## trigonal NaBaVF6 (P312), -1% (0001) biaxial strain
PBEsol results
atomic volume: 16.3 Å³ per atom

## KNiCl3 (Pm-3m)
PBEsol results
remark: not the ground state; doubtful
DOS within ~0.2 eV of EF: 0.303 states/eV per atom
isotropic shear modulus μ (Hill approximation): 27.36 GPa
VRH Young's modulus: 70.01 GPa
C11: 92.78 GPa
C12: 32.96 GPa
C44: 25.78 GPa

## tetragonal Ta3Ni4 (I4/mmm), uniaxial [100] strain of +1%
TM results
DOS within ~0.2 eV of EF: 0.505 states/eV per atom

## TiPt2Se3Te3 (P31m)
r2SCAN+D3(BJ) results
cell parameter a: 6.545 angstrom
lattice constant c: 6.011 angstrom
ρ_calc: 7.878 g/cm³
average nearest-neighbor distance: 2.564 angstrom